Calculated properties

Si(111), with one H on each top Si atom, etch step (*Si)Si(OH)3 + HF(g) → *SiH + SiF(OH)3(g) (HF breaking the last Si-Si back bond), 1.15 nm² cell; rev-vdW-DF2//r2SCAN+rVV10 (remark: r2SCAN+rVV10 missed its lab check on barriers); energy barrier from the adsorbed reactants to the transition state: 1.52 eV; relative TS energy (separated reactants = 0): 0.99 eV; energy barrier for the back reaction from the adsorbed product complex: 2.34 eV
O-precovered Ru(0001) (0.25 ML, hcp hollows, 2×2 overlayer), reaction N2H4 → NHNH2* + H* (dissociative adsorption), lateral cell area of 1.01 nm²; r2SCAN+rVV10 (remark: this method missed its lab check on barriers); activation barrier from the adsorbed state: 0.52 eV; saddle-point energy relative to the separated reactants: -1.31 eV; energy barrier of the reverse step: 0.06 eV